Calculated properties

Calculations on an O atom (bonded to 1 In, 1 Ga and 1 Zn; to 1 In, 1 Ga and 2 Zn without the defect; 3.81 Å from the defect) at interstitial H (charge -1; as a hydroxyl; nearest metals Zn at 2.3 Å, Ga at 2.4 Å, Zn at 2.6 Å, Ga at 2.7 Å and Zn at 2.7 Å) in amorphous InGaZnO4 with HSE06 on r²SCAN geometries (remark: such values missed their lab check; a learned potential made the glass; the structure isn't a minimum in HSE06; it may ionize in a larger cell; metals trap two of the electrons, and in HSE06 such forms are almost never as stable as charge +1; includes a lasting rearrangement of the glass) yield a quadrupole coupling C_Q of ¹⁷O of 3.53 MHz.